DFT results

[ωB97M(2)//PBE0-D3(BJ)] gas-phase reaction Ge(OtBu)4 + H2S → Ge(OtBu)3(SH) + tBuOH (remark: not checked against measurements; the barrier from the reactants' complex may be much higher): ΔH^‡ at 298 K for one step, referenced to isolated reactants = 109.7 kJ/mol
[ωB97M-V//PBE0-D3(BJ)] the gas-phase reaction SiI4 + H2O → SiI3(OH) + HI (remark: not checked against measurements; the barrier from the reactants' complex may be much higher): ΔH^‡ at 298 K for one step, referenced to isolated reactants = 73.8 kJ/mol, GTS − ΣG(separated reactants) at 298 K and 1 bar, one step = 115 kJ/mol, GTS − ΣG(separated reactants) at 500 K and 1 bar, one step = 143 kJ/mol, GTS − ΣG(separated reactants) at 700 K and 1 bar, one step = 171 kJ/mol